First-principles data

When aurous chloride (space group Cmme) is calculated with r2SCAN+rVV10, the calculated band gap Eg is 1.92 eV.
When lutetium oxide fluoride (space group F-43m) is calculated with DD-r2SCANH with spin-orbit coupling, the calculated band gap Eg is 8.77 eV.
We ran r2SCAN+U on CaFe2GeO6 (space group C2) and found that its calculated band gap Eg is 2.50 eV.
When LiCd2GaS4 (space group I-4) is calculated with HSEsol, the calculated band gap Eg is 2.98 eV.
We ran PBE on CeRe4P2 (space group Cmmm) and found that its calculated band gap Eg is 0.00 eV.
We ran r2SCANh on Ba2Hf3O8 (space group I-4m2) and found that its calculated band gap Eg is 4.83 eV.
We ran DD-r2SCANH with spin-orbit coupling on LuOCl (space group Pmmn) and found that its calculated band gap Eg is 8.21 eV.
We ran DD-r2SCANH with spin-orbit coupling on cubic barium difluoride and found that its calculated band gap Eg is 11.72 eV. As measured, it has a band gap of 10.5 eV.